Calculated properties

Bi3Cs3Se5S (Cm); HSE06 (remark: doubtful: it includes the strain energy of another functional's geometry); energy of mixing from CsBiSe2 and CsBiS2 in the R3m structure: 1.742 meV/atom